Computed values

the aqueous cleavage of the Si-Ge bond of Si(GeH3)2(OH)-GeH3 (a cluster model of SiGe) by water (helped by H3PO4), 3 further explicit waters, etchant at 1 mol/L, direct path with no adduct by ωB97M-V/SMD//B3LYP-D4 (remark: this method missed its lab check; ωB97M-V's barriers for Ge and SiGe are far above those from measured etch rates) -> gas-phase electronic contribution to ΔG‡ at 25 °C 27.1 kJ mol⁻¹, implicit-solvent correction to the activation free energy at 25 °C 6.1 kJ mol⁻¹, ZPE contribution to ΔG‡ at 25 °C 1.5 kJ mol⁻¹, thermal enthalpy contribution to the Gibbs free energy of activation at 25 °C -3.5 kJ mol⁻¹, activation entropy term −TΔS‡ at 25 °C 65.3 kJ mol⁻¹
Si dangling-bond defect of the Si_2O≡Si type near the interface of Al2O3 on Si(001), 0.6 Å into the Si from interface 2, the lower (001) face of Si against Al2O3, total charge 0, reaction: Si• + HF → Si-F + H by HSE (remark: one path at one site in one model; the released atom ends up bonded, not free; an end point may not be fully relaxed; more than one step, with one saddle converged; not checked against measurements) -> relative energy of the transition state (zero: separated neutral dangling bond and HF gas molecule) 1.06 eV
monoclinic zirconia, complex formed by O-site C and Zr-site Sr, charge +2, at a 3-fold site of O, C1 symmetry, local vibrational mode: the 2nd highest of 3, an asymmetric O-C-O stretch by RPBE at r2SCAN's lattice (remark: its lab check passed, but had no case like this; the structure may be metastable in r2SCAN) -> harmonic vibrational frequency 1181 1/cm
the reaction SiHBr* → SiBr* + H* on Si-terminated HfSi(210) (axes b < c < a) by harmonic transition-state theory on rev-vdW-DF2 (remark: this method missed its lab check on barriers) -> 200 °C forward rate constant, log10(k/s⁻¹) 8.5, 300 °C forward rate constant, log10(k/s⁻¹) 9.3, 400 °C forward rate constant, log10(k/s⁻¹) 9.9, log10 of the reverse rate constant in s⁻¹ at 300 °C, per site at unit coverages 10.9